Computed values

Compound, Case, Functional, Remark, Morse-corrected vibrational frequency [cm⁻¹]
β-Si3N4(0001) covered with NH2 (6.0 nm⁻²) and NH (6.0 nm⁻²), "band of the symmetric N-H stretch of hydrogen-bonded NH2 bonded to Si (one mode per cell) at the reacting site after the step Ru(dmbd)(CO)3 → Ru(dmbd)(CO)2* + CO (dmbd = 2,3-dimethylbutadiene), 1.5 nm² cell", r2SCAN+rVV10, such values missed their lab check in r2SCAN+rVV10; the product may have lower forms; rough for a hydrogen-bonded group, 3372
surface-hydroxylated α-Al2O3(0001) with bridge-bonded OH at an areal density of 15.3 nm⁻², "band of the O-H stretch of hydrogen-bonded OH bonded to two Al and Zn (the higher in wavenumber of 2 such; one mode per cell) at the reacting site after the step O-SiMe3* + ZnEt2 → O-ZnEt* + SiMe3Et (earlier: SiMe3(NMe2) binds at O-H and loses NMe2 as HNMe2), 1.4 nm² cell", r2SCAN+rVV10, such values missed their lab check in r2SCAN+rVV10; the product may have lower forms; rough for a hydrogen-bonded group, 3358
α-cristobalite SiO2(101) with a single-silanol density of 4.9 nm⁻², "band of the O-H stretch of weakly hydrogen-bonded OH bonded to Hf and Si (one mode per cell) at the reacting site after the step Si-O-H* + HfCl4 → Si-O-HfCl3* + HCl (earlier: SiCl4 binds at O-H and loses Cl as HCl, then H2O replaces the grafted group's Cl with OH, releasing HCl (three times)), 1.6 nm² cell", r2SCAN+rVV10, such values missed their lab check in r2SCAN+rVV10; the product may have lower forms; rough for a hydrogen-bonded group, 3378
"zinc-blende ZnS(110), with one H2S for each top Zn, a third of them split into SH and H", "band of the S-H stretch of weakly hydrogen-bonded SH2 bonded to Zn (the lower in wavenumber of 2 such; one mode per cell) at the reacting site after the step S-H* + MoO2Cl2 → S-MoO2Cl* + HCl, 1.2 nm² cell", r2SCAN+rVV10, the product may have lower forms; rough for a hydrogen-bonded group, 2243
"SH/H-terminated Ge(100)-(2×1) (one of each per dimer, all SH on the same side of the dimer row)", "band of the S-H stretch of weakly hydrogen-bonded SH bonded to Ge (one mode per cell) at the reacting site after the step S-H* + SiMe3(NMe2) → S-SiMe3* + HNMe2, 1.3 nm² cell", r2SCAN+rVV10, the product may have lower forms; rough for a hydrogen-bonded group, 2402